Simulation summary

a-InGaZnO4 (low density, 4.75 g/cc), O atom (neighbours Ga at 1.89 Å (which has 4 O), Ga at 1.91 Å (4 O), Zn at 1.95 Å (4 O); 2.12 Å from the defect) at an O vacancy (charge +2; the missing O was bonded to 2 In and 1 Ga; nearest metals Ga at 2.0 Å, In at 2.4 Å, Zn at 2.8 Å, Ga at 2.8 Å and In at 2.8 Å), broadening of 1 eV, energy axis shifted so the ZnO peak matches experiment
functional: LAK with a full core hole on r2SCAN geometries
remark: not checked against measurements; a learned potential made the glass; includes a lasting rearrangement of the glass
peak absorption cross section at the oxygen K edge (1st peak out of 3): 1.01 Mb
maximum cross-section σ_max of O K-edge absorption peak 2 of 3: 0.89 Mb
σ_peak (O K-edge XAS, peak 3 of 3): 0.44 Mb

cubic diamond (C), Be substitutional paired with a Si substitutional, ground-state structure at each charge state q
functional: DD-r2SCAN
V_rel (q = 0): 8.6 Å3
biaxial strain coefficient of the formation energy, (001) plane, tensile strain positive, charge state q = 0: -451 meV/%
minimum ∂E_form/∂ε over orientations, uniaxial tension along [110] with lateral relaxation, charge state 0: -352 meV/%
dE_f/dε for uniaxial stress ∥ [110] (ε > 0 in tension, q = 0, max. over orientations): -94 meV/%

rhombohedral Bi2Te3 (space group R-3m), S-on-Te substitution, at the 6c position surrounded by 3 Bi and 2 Te atoms at 3.36 Å on average, optimal growth conditions for incorporation there, with S and Te chemical potentials of -0.35 and 0 eV referenced to the pure elements
functional: r2SCAN+rVV10 with HSE06 band edges
remark: the defect may not keep this charge in a larger cell; not checked against measurements
formation energy in the -2 charge state with the Fermi level at the valence band maximum: 3.01 eV

hydroxylated α-Al2O3(0001), with 15.3 bridging OH per nm², band of the Al-O stretch of OH bonded to two Al (one mode per cell) at the reacting site after the step O-HfCl3* + H2O → O-HfCl2(OH)* + HCl (earlier: HfCl4 binds at O-H and loses Cl as HCl), 1.4 nm² cell
functional: GGA-PBEsol
remark: such values missed their lab check in r2SCAN+rVV10; the product may have lower forms; less sure, as it couples to atoms that were held
wave number (harmonic): 692 cm-1

CH3C(CH)NCCHN* on Co/Si-terminated CoSi2(110)
functional: r2SCAN+rVV10//rev-vdW-DF2
remark: the same calculation in rev-vdW-DF2 missed its lab check
formation energy E_f with respect to gaseous CH4, NH3 and H2: 6.30 eV

monoclinic Ga2O3, Zn interstitial, direction-averaged, q = +2, n_def = 1e20 cm⁻³, carrier-phonon scattering not included
functional: HSE06 (partly with r2SCAN force constants) + T-matrix and Boltzmann transport
remark: the same calculation in r2SCAN missed its lab check on dopants that give free carriers; the defect's scattering is probably a little low
lattice thermal conductivity at 300 K with defect scattering from force-constant changes only (defect mass neglected): 12.4 W/(m K)

clean amorphous HfO2, C atom (in C2H5S; bonded to 3 H and C) of reacted EtSH (split into C2H5S (on Hf) and H (on O)), coverage 0.84 × 10¹⁴ cm⁻²
functional: r2SCAN+rVV10
remark: one small patch, and a learned potential made the glass; other products may be lower
d_C-H: 1.09 angstrom
bonded C–C distance: 1.52 angstrom
height above the topmost non-hydrogen atom of the adsorbate-free surface: 2.9 angstrom

SiO2/Si0.5Ge0.5(001) strained to Si, O atom (bonded to 2 Si at 1.60 to 1.70 Å with an angle of 132°; 3.4 Å from the defect's centre; 1.7 Å into the Si0.5Ge0.5 from the interface) at interstitial H (charge -1; 3.3 Å into the Si0.5Ge0.5 from the interface) in a stack
functional: r2SCAN ΔSCF on HSE06 geometries
remark: atoms' shifts narrowly missed their lab check; one small model of the interface; the alloy is an ordered stand-in; includes this model's interface dipole
O 1s core-electron binding energy shift (ΔCEBE), zeroed at the interior average of the amorphous SiO2 film without the defect: -2.70 eV

interstitial B at the metastable form of the coincidence interface of Si-terminated NiSi2(111) with N-terminated TiN(111), interfacial solute density of one atom per 0.88 nm², 7:12 surface cells in coincidence at 10.9°, TiN side strained by -2.8% and -2.8%
functional: r²SCAN
remark: this method missed its lab check; an idealized interface, with no sites tried inside the TiN; the clean interface may be only metastable; the conductor would break within itself first; the fracture surfaces are metastable
free-surface minus interface segregation energy per solute atom (Rice-Wang, negative = embrittling), with the solute on the NiSi2 fracture surface: 0.35 eV
change in ideal work of separation per unit area on solute segregation, solute remaining on the NiSi2 surface: 0.06 J m-2

one Ge adatom on TiN(111) fully covered with NH at the bulk-continuation N sites
functional: RPBE
remark: not checked against measurements; an idealized termination
energy of adsorption from the free atom (negative for stable adsorption): -2.499 eV

splitting of surface-bound SiH3N(CH3)2 into adsorbed SiH2N(CH3)2 and one hydrogen adatom on the silicon-terminated (10-12) face of TaSi2 precovered with 17.7 tantalum atoms per square nanometer, supercell area of 1.53 nm²
functional: harmonic transition-state theory on RPBE//rev-vdW-DF2
remark: an adsorbed state may be short-lived; it may split as it lands; the layer has a lower arrangement that the search missed; may be too fast, as any rise to the separated fragments isn't counted
200 °C forward rate constant, log10(k/s⁻¹): 10.5
300 °C forward rate constant, log10(k/s⁻¹): 11.0
400 °C forward rate constant, log10(k/s⁻¹): 11.3

4H-CSi, B-on-C substitution paired with a S-on-C substitution, 4H polytype, charge 0, spin 1/2, on the hexagonal site of C and the quasi-cubic site of C, about C1 symmetry, nucleus: Si with 3 C at 1.84 Å and 1 S at 2.28 Å, with the most spin
functional: PBEsol on HSE06 geometries
remark: probably depends on the cell's size
spin density integrated over the atom's Voronoi cell: 0.166 electrons

gas-phase abstraction Co(EtCp)2 + H → Co(cyclo[C(CHCH3)CHCHCHCH])(EtCp) + H2
functional: transition-state theory with Eckart tunneling on PW6B95-D3(BJ)//ωB97X-D3(BJ)
remark: not checked against measurements
log10(k∞/cm³ molecule⁻¹ s⁻¹) at 100 °C: -11.5
log10(k∞/cm³ molecule⁻¹ s⁻¹) at 200 °C: -11.3
log10(k∞/cm³ molecule⁻¹ s⁻¹) at 300 °C: -11.1
log10(k∞/cm³ molecule⁻¹ s⁻¹) at 400 °C: -11.0

Sr+Ti co-substituted rocksalt GaN (cation-site fractions: 4.17% Sr, 4.17% Ti), stress-free, Ga44Sr2Ti2N48 SQS supercell, one configuration
functional: GGA-PBEsol
remark: not checked against measurements
unit-cell parameter a: 4.275 angstrom

gas-phase insertion reaction of SiHCl with Si(CH3)4 giving CH3SiHClSi(CH3)2CH3
functional: r2SCAN-D4//ωB97X-D3(BJ)
298 K reaction enthalpy: -207.1 kJ mol⁻¹

Si, Ga substitutional paired with a Zn substitutional, spin magnetic moments of 1 and 0 μB in charge states 0 and -1, respectively
functional: HISS
remark: the carrier changes its orbital on the way; such barriers missed their lab check, and real ones can be far lower
classical e⁻ capture barrier (CCD curve crossing, q_initial = 0): 1.17 eV
Marcus-theory energy barrier to electron capture, initial charge 0: 1.64 eV
Marcus barrier height for hole trapping at the defect with charge -1: 0.06 eV